Simulation summary

RPBE predicts that the (001) surface plane of AsCu24S5Se6 [P1, triclinic] (slab: large) (remark: relaxed again to a c axis 11% longer than its try's) has a DFT (RPBE) adsorption energy for H* of 0.52 eV.

r2SCAN predicts that HfFe6Sn6 [P6/mmm] has a calculated E_g of 0.00 eV.

r2SCAN gives the (001) surface plane of BeGe20N40Si10 [Pm, monoclinic] (remark: may be polar) a surface formation energy of 2.13 J/m2.

the study of a defect in HSE06 (on r2SCAN's structures) gives F on O's site in NdAsO4 [P21/c] (remark: 4f levels left out) a dopant donor level below the CBM (HSE06) of 2.37 eV, an acceptor transition level of the defect above the valence band maximum (HSE06) of 3.87 eV and a distance of the deepest charge transition level from the closer band edge, calculated with HSE06 of 2.37 eV.